compound & symmetry & system & functional & remark & electron effective mass [mₑ] & lab value \\
\hline
SnSiO$_4$ & I4$_1$md, no. 109 & - & r²SCAN+rVV10 & - & 0.30 & - \\
MgHf$_2$O$_5$ & Cmcm, no. 63 & P = 5 GPa & PBEsol & doubtful & 0.50 & - \\
Zn5S3Se2 & Cm & +3% uniaxial strain along [001], other dimensions held & PBE & - & 0.13 & - \\
wurtzite GaP & - & +1.6% (10$\bar{1}$0) biaxial strain & PBE & doubtful: the result may have an error that comes from the set-up or the analysis & 0.12 & GaP (F-43m): electron mass 0.25 m_e (n-type, cyclotron mass, B along [100], pulsed-field cyclotron resonance) \\
Y$_2$HfGeO$_7$ & Cm, no. 8 & P = 7.5 GPa & r²SCAN+rVV10 & - & 0.60 & - \\
Zn2SnSiO6 & R3 & +1.2% biaxial strain in the (0001) plane & PBE & - & 0.23 & - \\
GeSi$_7$ & Amm2, no. 38 & +1% (100) biaxial strain & GFN1-xTB (tight binding) & doubtful: the gap is so narrow that the bands may be inverted & 0.29 & - \\
Li6PAs & P-6m2 & +4.5% biaxial strain in the (10-10) plane & SCAN & - & 0.32 & - \\
LiC & Immm, no. 71 & -2.25% (100) biaxial strain & GLLB-SC & - & 0.75 & - \\
Ga$_4$Te$_2$SeS & P3m1, no. 156 & - & PBE+D3(BJ) & - & 0.12 & - \\
WMoS$_2$Se$_2$ & P$\bar{6}$m2, no. 187 & ε_[1$\bar{1}$00] = +0.75%, uniaxial & GFN1-xTB (tight binding) & - & 0.58 & - \\
MgZn2O3 & P3m1 & at 12 GPa & rev-vdW-DF2 & - & 0.23 & - \\
In2Si2O7 & C2/m & - & PBE+D3 & - & 0.35 & - \\
SiC$_3$ & Imm2, no. 44 & - & GLLB-SC & - & 0.56 & - \\
In$_6$P$_5$As & P3m1, no. 156 & - & PBEsol & doubtful: the gap is so narrow that the bands may be inverted & 0.03 & - \\
Na2H6SeSO10 & P1 & - & r2SCAN & - & 0.80 & - \\